Calculated properties

Ti6MnSb (space group Pm-3) / r2SCAN / heat of formation -0.2 eV per atom
Zn3Mo2N4 (space group #157) / r2SCAN / heat of formation -0.2 eV per atom